With r2SCAN+rVV10//rev-vdW-DF2, we obtain for the reaction Al(CH3)3* → Al(CH3)2* + CH3* on Ru(10-15) precovered with 7.4 CH3 per nm² (1.35 nm² cell) (remark: the same calculation in rev-vdW-DF2 missed its lab check on clean surfaces' barriers; the layer rearranges into a higher form than its reference, and a lower one may exist; any barrier to entering the layer is left out) an energy of the activated complex relative to the reactant in the gas phase of -1.31 eV. Calculations on the reaction Rh(acac)(cod)* → Rh(CH3C(O)CHC(CH2)O)(cod)* + H* on Rh(111) precovered with 23.5 B per nm² (1.57 nm² cell, acac: acetylacetonate, cod: 1,5-cyclooctadiene) with optB88-vdW//rev-vdW-DF2 (remark: the same calculation in rev-vdW-DF2 missed its lab check on clean surfaces' barriers; the layer has a lower arrangement that the search missed; the surface itself rearranges; the search may have missed a lower arrangement of the layer) yield an energy of the activated complex relative to the reactant in the gas phase of -1.42 eV. With rev-vdW-DF2, we obtain for the reaction MoO2I2* → MoO2I* + I* on Mo(110) precovered with 14.3 Zn per nm² (1.12 nm² cell) (remark: this method missed its lab check on clean surfaces' barriers) an energy of the activated complex relative to the reactant in the gas phase of -1.59 eV and a transition-state energy relative to that on the clean surface, both referenced to the gas phase of 4.34 eV.